Simulation summary

## NiSbF [Pmmn]
r2SCAN results
sizes of spin moments (with spin-orbit coupling, Ni): 0.32 μB
net spin moment (with spin-orbit coupling): 0.27 μB per formula unit

## monoclinic lithium cerium neptunium sulfide (Li2CeNpS4) [P2/m]
r2SCAN results
sizes of spin moments (with spin-orbit coupling, Ce): 0.98 μB
sizes of spin moments (with spin-orbit coupling, Np): 3.49 μB

## HfNb2Mn3 [P4/mmm]
r2SCAN results
sizes of spin moments (with spin-orbit coupling, Mn): 0.31 μB
net spin moment (with spin-orbit coupling): 0.38 μB per formula unit

## tetragonal intermetallic MgTa2Co2 [P4/mbm]
r2SCAN results
sizes of spin moments (with spin-orbit coupling, Co): 0.88 μB

## monoclinic sodium silver plutonium bromide (Na2AgPuBr6) [P2_1/c]
r2SCAN+U results
sizes of spin moments (with spin-orbit coupling, Pu): 4.63 μB
net spin moment (with spin-orbit coupling): 4.85 μB per formula unit

## monoclinic intermetallic CoNi8Ir2 [C2/m]
r2SCAN results
sizes of spin moments (with spin-orbit coupling, Co): 2.09 μB
sizes of spin moments (with spin-orbit coupling, Ni): 0.79 μB
sizes of spin moments (with spin-orbit coupling, Ir): 0.53 μB
net spin moment (with spin-orbit coupling): 8.89 μB per formula unit

## Ba3CaIr2O9 [C2/c]
r2SCAN results
sizes of spin moments (with spin-orbit coupling, Ir): 0.29 μB

## monoclinic potassium protactinium uranium telluride (K3PaU2Te6) [C2/m]
r2SCAN+rVV10 results
sizes of spin moments (with spin-orbit coupling, Pa): 1.29 μB
sizes of spin moments (with spin-orbit coupling, U): 2.64 μB

## tetragonal zirconium tantalum vanadium oxide (ZrTaVO6) [P4_2nm]
r2SCAN+U results
sizes of spin moments (with spin-orbit coupling, V): 1.55 μB

## rhombohedral sodium uranium hafnium sulfide (Na4UHf3S8) [R-3m]
r2SCAN results
sizes of spin moments (with spin-orbit coupling, U): 2.08 μB

## trigonal barium rhodium tantalum oxide (BaRhTaO6) [P312]
r2SCAN results
sizes of spin moments (with spin-orbit coupling, Rh): 0.91 μB

## VNi3Pt3 [P63/m]
r2SCAN results
sizes of spin moments (with spin-orbit coupling, V): 0.41 μB
sizes of spin moments (with spin-orbit coupling, Ni): 0.75 μB
sizes of spin moments (with spin-orbit coupling, Pt): 0.15 μB
net spin moment (with spin-orbit coupling): 2.03 μB per formula unit